Computed values

When N_{i} in hexagonal GaN (charge +1, spin 1, about Cs symmetry, nucleus: Ga with 4 N at 1.90 to 1.96 Å, 1.96 Å from the atom with the most spin, mean of 3 alike) is calculated with HSE06 (remark: the isotropic part lacks core polarization), the isotropic hf interaction constant a of ⁶⁹Ga is 46.5 MHz and the ⁶⁹Ga anisotropic hyperfine parameter b (A∥ = a + 2b) is 10.7 MHz.

When interstitial O in β-Ga2O3 (C2/m) (charge -1, spin 1/2, about Ci symmetry, nucleus: Ga with 5 O at 1.86 to 2.00 Å, 2.0 Å from the atom with the most spin, mean of 2 alike) is calculated with r²SCAN on HSE06 geometries (remark: this charge is never the stable one; the isotropic part lacks core polarization; in a test radical the isotropic part was over 25% off the all-electron value), the isotropic hf interaction constant a of ⁶⁹Ga is -76.8 MHz and the ⁶⁹Ga anisotropic hyperfine parameter b (A∥ = a + 2b) is -1.29 MHz.